According to r2SCAN, Y3IrAl3SnGe (P-6) has a resistivity times mean free path along worst axis of 39.2 ×10⁻¹⁶ Ω m².
According to r2SCAN, TaNb2Sb (P42/mmc) has a resistivity times mean free path along worst axis of 33.3 ×10⁻¹⁶ Ω m².